DFT results

[PET-MAD, harmonic, on a structure that the potential relaxed and DFT didn't] O₄SnTa (C2/c): lowest zone-center optical phonon frequency (MLIP, imaginary shown as negative) = 64 cm^-1, maximum phonon frequency at Γ from a machine-learned interatomic potential (no NAC) = 790 cm^-1, lowest phonon frequency at cell-doubling wavevectors from a machine-learning potential (negative if imaginary) = 35 cm^-1, most negative phonon frequency (MLIP, 0 if no imaginary modes) = 0 cm^-1, maximum phonon frequency (machine-learning potential) = 805 cm^-1, average vibrational frequency calculated with a machine-learned force field = 342 cm^-1
[PET-OMat, harmonic, on a structure that the potential relaxed and DFT didn't] ScSi₃Y₃ (Pmc2₁): lowest zone-center optical phonon frequency (MLIP, imaginary shown as negative) = 42 cm^-1, maximum phonon frequency at Γ from a machine-learned interatomic potential (no NAC) = 346 cm^-1, lowest phonon frequency at cell-doubling wavevectors from a machine-learning potential (negative if imaginary) = 21 cm^-1, most negative phonon frequency (MLIP, 0 if no imaginary modes) = 0 cm^-1, maximum phonon frequency (machine-learning potential) = 347 cm^-1, average vibrational frequency calculated with a machine-learned force field = 186 cm^-1
[PET-MAD, harmonic, on a structure that the potential relaxed and DFT didn't] Al₃Au₂Si₅ (P2/c): lowest zone-center optical phonon frequency (MLIP, imaginary shown as negative) = 19 cm^-1, maximum phonon frequency at Γ from a machine-learned interatomic potential (no NAC) = 509 cm^-1, lowest phonon frequency at cell-doubling wavevectors from a machine-learning potential (negative if imaginary) = 8 cm^-1, most negative phonon frequency (MLIP, 0 if no imaginary modes) = 0 cm^-1, maximum phonon frequency (machine-learning potential) = 509 cm^-1, average vibrational frequency calculated with a machine-learned force field = 258 cm^-1
[PET-MAD, harmonic, on a structure that the potential relaxed and DFT didn't] N₃Si₂Y (Pnna): lowest zone-center optical phonon frequency (MLIP, imaginary shown as negative) = 48 cm^-1, maximum phonon frequency at Γ from a machine-learned interatomic potential (no NAC) = 971 cm^-1, lowest phonon frequency at cell-doubling wavevectors from a machine-learning potential (negative if imaginary) = 38 cm^-1, most negative phonon frequency (MLIP, 0 if no imaginary modes) = 0 cm^-1, maximum phonon frequency (machine-learning potential) = 972 cm^-1, average vibrational frequency calculated with a machine-learned force field = 463 cm^-1
[PET-OMat, harmonic, on a structure that the potential relaxed and DFT didn't] NdInVN3 (P4/nmm): lowest zone-center optical phonon frequency (MLIP, imaginary shown as negative) = -165 cm^-1, maximum phonon frequency at Γ from a machine-learned interatomic potential (no NAC) = 775 cm^-1, lowest phonon frequency at cell-doubling wavevectors from a machine-learning potential (negative if imaginary) = -167 cm^-1, most negative phonon frequency (MLIP, 0 if no imaginary modes) = -167 cm^-1, maximum phonon frequency (machine-learning potential) = 800 cm^-1
[PET-OMat, harmonic, on a structure that the potential relaxed and DFT didn't] CoHf₂LaN₄ (Immm): lowest zone-center optical phonon frequency (MLIP, imaginary shown as negative) = 85 cm^-1, maximum phonon frequency at Γ from a machine-learned interatomic potential (no NAC) = 670 cm^-1, lowest phonon frequency at cell-doubling wavevectors from a machine-learning potential (negative if imaginary) = 73 cm^-1, most negative phonon frequency (MLIP, 0 if no imaginary modes) = 0 cm^-1, maximum phonon frequency (machine-learning potential) = 702 cm^-1, average vibrational frequency calculated with a machine-learned force field = 327 cm^-1
[PET-MAD, harmonic, on a structure that the potential relaxed and DFT didn't] AuInMoS₄ (P2): lowest zone-center optical phonon frequency (MLIP, imaginary shown as negative) = 4 cm^-1, maximum phonon frequency at Γ from a machine-learned interatomic potential (no NAC) = 444 cm^-1, lowest phonon frequency at cell-doubling wavevectors from a machine-learning potential (negative if imaginary) = 2 cm^-1, most negative phonon frequency (MLIP, 0 if no imaginary modes) = 0 cm^-1, maximum phonon frequency (machine-learning potential) = 444 cm^-1, average vibrational frequency calculated with a machine-learned force field = 216 cm^-1
[PET-MAD, harmonic, on a structure that the potential relaxed and DFT didn't] O₄SiSn₂ (P2/c): lowest zone-center optical phonon frequency (MLIP, imaginary shown as negative) = 80 cm^-1, maximum phonon frequency at Γ from a machine-learned interatomic potential (no NAC) = 1036 cm^-1, lowest phonon frequency at cell-doubling wavevectors from a machine-learning potential (negative if imaginary) = 45 cm^-1, most negative phonon frequency (MLIP, 0 if no imaginary modes) = 0 cm^-1, maximum phonon frequency (machine-learning potential) = 1061 cm^-1, average vibrational frequency calculated with a machine-learned force field = 367 cm^-1
[a learned potential, harmonic, on a structure that the potential relaxed and DFT didn't] AlScSe₅Zr (Pm): lowest zone-center optical phonon frequency (MLIP, imaginary shown as negative) = 16 cm^-1, maximum phonon frequency at Γ from a machine-learned interatomic potential (no NAC) = 414 cm^-1, lowest phonon frequency at cell-doubling wavevectors from a machine-learning potential (negative if imaginary) = 9 cm^-1, most negative phonon frequency (MLIP, 0 if no imaginary modes) = 0 cm^-1, maximum phonon frequency (machine-learning potential) = 432 cm^-1, average vibrational frequency calculated with a machine-learned force field = 176 cm^-1
[PET-MAD, harmonic, on a structure that the potential relaxed and DFT didn't] Ga₃La₃Th₄ (P6₃mc): lowest zone-center optical phonon frequency (MLIP, imaginary shown as negative) = -30 cm^-1, maximum phonon frequency at Γ from a machine-learned interatomic potential (no NAC) = 144 cm^-1, lowest phonon frequency at cell-doubling wavevectors from a machine-learning potential (negative if imaginary) = -34 cm^-1, most negative phonon frequency (MLIP, 0 if no imaginary modes) = -34 cm^-1, maximum phonon frequency (machine-learning potential) = 148 cm^-1
[PET-MAD, harmonic, on a structure that the potential relaxed and DFT didn't] Ni3Ga2Ge (P-6m2): lowest zone-center optical phonon frequency (MLIP, imaginary shown as negative) = 97 cm^-1, maximum phonon frequency at Γ from a machine-learned interatomic potential (no NAC) = 329 cm^-1, lowest phonon frequency at cell-doubling wavevectors from a machine-learning potential (negative if imaginary) = 70 cm^-1, most negative phonon frequency (MLIP, 0 if no imaginary modes) = 0 cm^-1, maximum phonon frequency (machine-learning potential) = 352 cm^-1, average vibrational frequency calculated with a machine-learned force field = 173 cm^-1
[PET-MAD, harmonic, on a structure that the potential relaxed and DFT didn't] Hf₂MoO₇ (P1̄): lowest zone-center optical phonon frequency (MLIP, imaginary shown as negative) = 12 cm^-1, maximum phonon frequency at Γ from a machine-learned interatomic potential (no NAC) = 1022 cm^-1, lowest phonon frequency at cell-doubling wavevectors from a machine-learning potential (negative if imaginary) = -34 cm^-1, most negative phonon frequency (MLIP, 0 if no imaginary modes) = -34 cm^-1, maximum phonon frequency (machine-learning potential) = 1022 cm^-1
[PET-OMat, harmonic, on a structure that the potential relaxed and DFT didn't] PSr₄Ta (P3̄m1): lowest zone-center optical phonon frequency (MLIP, imaginary shown as negative) = 2 cm^-1, maximum phonon frequency at Γ from a machine-learned interatomic potential (no NAC) = 264 cm^-1, lowest phonon frequency at cell-doubling wavevectors from a machine-learning potential (negative if imaginary) = 1 cm^-1, most negative phonon frequency (MLIP, 0 if no imaginary modes) = 0 cm^-1, maximum phonon frequency (machine-learning potential) = 264 cm^-1, average vibrational frequency calculated with a machine-learned force field = 104 cm^-1
[a learned potential, harmonic, on a structure that the potential relaxed and DFT didn't] CaO₄Sc₂ (Cmcm): lowest zone-center optical phonon frequency (MLIP, imaginary shown as negative) = 91 cm^-1, maximum phonon frequency at Γ from a machine-learned interatomic potential (no NAC) = 700 cm^-1, lowest phonon frequency at cell-doubling wavevectors from a machine-learning potential (negative if imaginary) = 60 cm^-1, most negative phonon frequency (MLIP, 0 if no imaginary modes) = 0 cm^-1, maximum phonon frequency (machine-learning potential) = 768 cm^-1, average vibrational frequency calculated with a machine-learned force field = 363 cm^-1
[PET-MAD, harmonic, on a structure that the potential relaxed and DFT didn't] Cu3SF (P212121): lowest zone-center optical phonon frequency (MLIP, imaginary shown as negative) = 38 cm^-1, maximum phonon frequency at Γ from a machine-learned interatomic potential (no NAC) = 384 cm^-1, lowest phonon frequency at cell-doubling wavevectors from a machine-learning potential (negative if imaginary) = 33 cm^-1, most negative phonon frequency (MLIP, 0 if no imaginary modes) = 0 cm^-1, maximum phonon frequency (machine-learning potential) = 391 cm^-1, average vibrational frequency calculated with a machine-learned force field = 175 cm^-1
[PET-MAD, harmonic, on a structure that the potential relaxed and DFT didn't] ScGaO2 (P21/c): lowest zone-center optical phonon frequency (MLIP, imaginary shown as negative) = 29 cm^-1, maximum phonon frequency at Γ from a machine-learned interatomic potential (no NAC) = 704 cm^-1, lowest phonon frequency at cell-doubling wavevectors from a machine-learning potential (negative if imaginary) = 12 cm^-1, most negative phonon frequency (MLIP, 0 if no imaginary modes) = 0 cm^-1, maximum phonon frequency (machine-learning potential) = 711 cm^-1, average vibrational frequency calculated with a machine-learned force field = 327 cm^-1
[PET-OMat, harmonic, on a structure that the potential relaxed and DFT didn't] AgNiO₅Y₂ (Immm): lowest zone-center optical phonon frequency (MLIP, imaginary shown as negative) = 78 cm^-1, maximum phonon frequency at Γ from a machine-learned interatomic potential (no NAC) = 608 cm^-1, lowest phonon frequency at cell-doubling wavevectors from a machine-learning potential (negative if imaginary) = -35 cm^-1, most negative phonon frequency (MLIP, 0 if no imaginary modes) = -35 cm^-1, maximum phonon frequency (machine-learning potential) = 611 cm^-1
[PET-MAD, harmonic, on a structure that the potential relaxed and DFT didn't] AgHfSn₂ (P4/nmm): lowest zone-center optical phonon frequency (MLIP, imaginary shown as negative) = 65 cm^-1, maximum phonon frequency at Γ from a machine-learned interatomic potential (no NAC) = 171 cm^-1, lowest phonon frequency at cell-doubling wavevectors from a machine-learning potential (negative if imaginary) = 33 cm^-1, most negative phonon frequency (MLIP, 0 if no imaginary modes) = 0 cm^-1, maximum phonon frequency (machine-learning potential) = 187 cm^-1, average vibrational frequency calculated with a machine-learned force field = 115 cm^-1
[PET-OMat, harmonic, on a structure that the potential relaxed and DFT didn't] CuNiV₂ (P2₁/m): lowest zone-center optical phonon frequency (MLIP, imaginary shown as negative) = 16 cm^-1, maximum phonon frequency at Γ from a machine-learned interatomic potential (no NAC) = 346 cm^-1, lowest phonon frequency at cell-doubling wavevectors from a machine-learning potential (negative if imaginary) = 8 cm^-1, most negative phonon frequency (MLIP, 0 if no imaginary modes) = 0 cm^-1, maximum phonon frequency (machine-learning potential) = 346 cm^-1, average vibrational frequency calculated with a machine-learned force field = 195 cm^-1
[PET-MAD, harmonic, on a structure that the potential relaxed and DFT didn't] MoO₇Si₂ (P2₁): lowest zone-center optical phonon frequency (MLIP, imaginary shown as negative) = 26 cm^-1, maximum phonon frequency at Γ from a machine-learned interatomic potential (no NAC) = 1185 cm^-1, lowest phonon frequency at cell-doubling wavevectors from a machine-learning potential (negative if imaginary) = 14 cm^-1, most negative phonon frequency (MLIP, 0 if no imaginary modes) = 0 cm^-1, maximum phonon frequency (machine-learning potential) = 1186 cm^-1, average vibrational frequency calculated with a machine-learned force field = 478 cm^-1
[a learned potential, harmonic, on a structure that the potential relaxed and DFT didn't] O₇V₂Zn₂ (P1̄): lowest zone-center optical phonon frequency (MLIP, imaginary shown as negative) = 85 cm^-1, maximum phonon frequency at Γ from a machine-learned interatomic potential (no NAC) = 981 cm^-1, lowest phonon frequency at cell-doubling wavevectors from a machine-learning potential (negative if imaginary) = 58 cm^-1, most negative phonon frequency (MLIP, 0 if no imaginary modes) = 0 cm^-1, maximum phonon frequency (machine-learning potential) = 1021 cm^-1, average vibrational frequency calculated with a machine-learned force field = 384 cm^-1
[PET-OMat, harmonic, on a structure that the potential relaxed and DFT didn't] MgNiO₄Zr (P2): lowest zone-center optical phonon frequency (MLIP, imaginary shown as negative) = 50 cm^-1, maximum phonon frequency at Γ from a machine-learned interatomic potential (no NAC) = 748 cm^-1, lowest phonon frequency at cell-doubling wavevectors from a machine-learning potential (negative if imaginary) = 26 cm^-1, most negative phonon frequency (MLIP, 0 if no imaginary modes) = 0 cm^-1, maximum phonon frequency (machine-learning potential) = 748 cm^-1, average vibrational frequency calculated with a machine-learned force field = 341 cm^-1
[PET-OMat, harmonic, on a structure that the potential relaxed and DFT didn't] Ba2FeCrO5 (P-62m): lowest zone-center optical phonon frequency (MLIP, imaginary shown as negative) = -39 cm^-1, maximum phonon frequency at Γ from a machine-learned interatomic potential (no NAC) = 740 cm^-1, lowest phonon frequency at cell-doubling wavevectors from a machine-learning potential (negative if imaginary) = -38 cm^-1, most negative phonon frequency (MLIP, 0 if no imaginary modes) = -39 cm^-1, maximum phonon frequency (machine-learning potential) = 745 cm^-1
[PET-MAD, harmonic, on a structure that the potential relaxed and DFT didn't] HfNb₂O₇ (C2/c): lowest zone-center optical phonon frequency (MLIP, imaginary shown as negative) = 97 cm^-1, maximum phonon frequency at Γ from a machine-learned interatomic potential (no NAC) = 893 cm^-1, lowest phonon frequency at cell-doubling wavevectors from a machine-learning potential (negative if imaginary) = 36 cm^-1, most negative phonon frequency (MLIP, 0 if no imaginary modes) = 0 cm^-1, maximum phonon frequency (machine-learning potential) = 910 cm^-1, average vibrational frequency calculated with a machine-learned force field = 358 cm^-1